Computed values

Crystal & System & Functional & Remark & Infrared intensity (per cell, field normal to the surface) [km/mol] \\
\hline
α-cristobalite SiO₂(101) surface with 4.9 single silanol groups per nm² & band of the bend of OH bonded to Si (mixed with the Si-O stretch of O bonded to Hf and Si; the higher in wavenumber of 2 such; one mode per cell) at the reacting site before the step O-Hf(C5H5)(OH)2* + H2O → O-Hf(OH)3* + CpH (earlier: HfCp(NMe2)3 binds at O-H and loses NMe2 as HNMe2, then H2O replaces the grafted group's NMe2 with OH, releasing HNMe2 (twice)), cell covering 1.6 square nanometres & rev-vdW-DF2 & not checked against measurements & 90 \\